DFT results

## Pm-3m NiAl(110) on R-3c GaF3(10-14)
r2SCAN+rVV10 results
shortest distance across the interface: 1.77 angstrom
interface dipole (ID): -2.55 eV

## Fm-3m Ag(111) on Pna21 CdP2(110)
r2SCAN+rVV10 results
shortest distance across the interface: 2.58 angstrom
interface dipole (ID): 0.332 eV